{"formula": "LiRbH2Br2Cl2", "sg": "C2, #5", "xc": "HSE06", "lattice constant a [Å]": 10.53, "lattice constant b [Å]": 8.282, "lattice constant c [Å]": 5.910, "density [g/cm³]": 2.506, "mean distance to the nearest neighbour [Å]": 1.932, "β of the conventional cell [°]": 123.3}
{"formula": "Y2SrF8", "sg": "P4/mmm, #123", "xc": "PBEsol", "mean electron effective mass [electron masses]": 0.71}